First-principles data

* YAl2N3 [P-3m1], Ti-for-Al substitution (Ti_{Al}), 1 out of 8: GGA-PBE substitution energy -1.03 eV
* Zr3Ag [Pm-3m]: r2SCAN meta-GGA density of states within about 0.4 eV of the Fermi level 1.217 states/eV per atom
* antifluorite Ir2P(1 1 1) surface, 16.1 Å thick layer: DFT-LDA (remark: doubtful: it includes the strain energy of another functional's geometry) surface energy 2.65 J/m²
* CoNiSi4(1 0 1) surface [P4/mmm], 9.3 Å thick layer: GGA-PBE work function 5.01 eV